Calculations on magnesium silicofluoride (MgSiF₆) (P4₂nm) with DD-r2SCANH yield a computed band gap of 14.72 eV.

Calculations on TiTaMoB₇ (R3̄m) with r2SCAN yield a volume of 8.7 Å³ per atom.

Calculations on LiCr2O4 (P2/m) with r2SCAN yield a magnetic moment of 0.71 μB per atom.

With r2SCAN0, we obtain for lithium perchlorate (LiClO₄) (Pnma) a magnetic moment of 0.00 μB per atom.

Calculations on PdCrTe₂ (P3̄m1) with r2SCAN yield a density of 7.78 g/cm³, an energy above competing phases of 91 meV/atom, a cohesive energy of 3.38 eV/atom and a states at Fermi level of 0.48 per eV per atom.

Calculations on NiPdPt (Pmmm) with PBE yield a magnetic moment of 0.49 μB per atom.

Calculations on α-iron sesquioxide (R3̄c) with PBE0 yield a computed least direct gap of 4.20 eV and a density of 5.29 g/cm³. Experiment gives it a smallest direct gap of 2.58 eV (corundum, photoelectrochemical spectral response) and a density of 5.27 g/cm³ (hematite, X-ray).

With r2SCAN, we obtain for Zr₃Te₂S₂Br₄ (P2/m) a density of 4.41 g/cm³, an energy above competing phases of 20 meV/atom and a cohesive energy of 4.48 eV/atom.

Calculations on Ca2SeI2 (R-3m) with HSE06 yield a computed least direct gap of 4.56 eV.

Calculations on 2H-aluminum nitride with r2SCAN yield a density of 3.27 g/cm³, an energy above competing phases of -1623 meV/atom and a cohesive energy of 5.82 eV/atom. Measurements on AlN (P63mc) find a density of 3.255 g/cm³ (hexagonal, 298 K) and a cohesive energy of 267.8 kcal/mol.

Calculations on VTcCl₆ (P31m) with r2SCAN+U yield a density of 2.89 g/cm³ and an energy above competing phases of -41 meV/atom.

With HSE06, we obtain for RbCdClF2 (P4mm) a formation energy of -2.22 eV per atom.